First-principles data

According to DFT (PBE), CaLi2O4Si (No. 121) has a formation energy per atom of -2.7 eV per atom.

According to r2SCAN+U, NiSb2Si2O10 (P21/c) has a formation energy per atom of -2.1 eV per atom.

According to DFT (PBE), F2HfNRb (No. 139) has a formation energy per atom of -2.4 eV per atom.

According to r2SCAN meta-GGA, H3Ti (No. 223) has a formation energy per atom of -0.2 eV per atom.

According to r2SCAN meta-GGA, BeCLu (No. 131) has a formation energy per atom of -0.4 eV per atom.

At the DFT (PBE) level, Ti3Rh5 (Pbam) shows a formation energy per atom of -0.8 eV per atom.

According to r2SCAN meta-GGA, C15 Fe2Y has a formation energy per atom of 0.0 eV per atom.

According to PBE0, CaCdCs2H6 (No. 225) has a formation energy per atom of -0.2 eV per atom.

At the r2SCAN+rVV10 level, Mg(OH)2 (Pmc21) shows a formation energy per atom of -1.9 eV per atom. Measurements on Mg(OH)2 (brucite, P-3m1) find a formation enthalpy of -924.66 kJ/mol (298.15 K).

At the r2SCAN+D4 level, Br6Nb2Ti (No. 1) shows a formation energy per atom of -1.1 eV per atom.

According to r2SCAN meta-GGA, PmRe4Si2 (No. 65) has a formation energy per atom of -0.5 eV per atom.

According to r2SCAN meta-GGA, CCoMnNdSi (No. 12) has a formation energy per atom of -0.5 eV per atom.

At the r2SCAN meta-GGA level, BiF6RbSr (No. 174) shows a formation energy per atom of -3.3 eV per atom.

According to r2SCAN+rVV10, C2CsN4Y (No. 166) has a formation energy per atom of -0.8 eV per atom.

According to r2SCAN meta-GGA, Fe7Ge (No. 225) has a formation energy per atom of 0.0 eV per atom.

At the DFT (PBE) level, Ti2RuSn (F-43m) shows a formation energy per atom of -0.4 eV per atom.